| crystal | case | functional | remark | stable charge across the gap of Si0.75Ge0.25 [e] |
|---|---|---|---|---|
| O_i near the SiO2/Si0.75Ge0.25(001) interface, Si0.75Ge0.25 strained to Si | 7.0 Å into the Si0.75Ge0.25 from interface 2, bonded to 2 Si at charge 0 | HISS | one site in one model; shallow levels aren't counted | 0.00 |